Computed values

A15 W₃Si by r²SCAN => density 16.23 g/cm³, mean distance to the nearest neighbour 2.529 Å, lattice constant a 4.913 Å, mean distance from W to its 14 nearest neighbours 2.855 Å [experimental value: density 16.2 g/cm³ (X-ray), a = 4.91 Å (A15)]
Ca2 Ga1 Ir2 [Immm], (100) slab, 6.0 Å slab by PBEsol => work function 3.80 eV
Hf1 Sb1 Ti2 [Cmcm], (110) slab, 7.6 Å slab by r²SCAN => density of states within about 0.2 eV of the Fermi level 1.224 states/eV per atom
Y2HfZrN4 [P2/m], neutral Zr-on-Hf antisite, 32-atom cell, from the pure elements by HSE06 (remark: doubtful: it includes the strain energy of another functional's geometry) => formation energy -0.05 eV
211 MAX phase Nb₂AlC, substitutional Ni on the Al site, substituted fraction x = 1/8 by r²SCAN => density of states within about 0.4 eV of the Fermi level 0.431 states/eV per atom
Au1 B1 Ba2 Pd6 [R-3m] by rMS-RPBEl => density of states within about 0.4 eV of the Fermi level 0.266 states/eV per atom
Hf2 S10 V1 Zr2 [C2/m] by PBEsol+DMFT => largest lasting moment of a d shell in the paramagnet 1.144 μB, largest instantaneous moment of a d shell 1.902 μB
VMo [P4/nmm], (101) surface, 10.9 Å film by MACE-MPA-0 (machine-learned potential) => surface energy 3.02 J/m2
In1 Sc1 Te2 [R-3m] by PBEsol (remark: without LO-TO splitting) => highest zone-center phonon 242 cm-1
Sb1 Te1 Ti1 [Immm] by r²SCAN-L (remark: doubtful: it includes the strain energy of another functional's geometry) => formation energy -0.55 eV/atom
WPtNi2 [I-4m2] by MVS => density of states within about 0.4 eV of the Fermi level 0.630 states/eV per atom
Ta6PdPt [Pm-3] by mBEEF => energy of mixing from Ta3Pt and Ta3Pd in the Pm-3n structure -3.056 meV/atom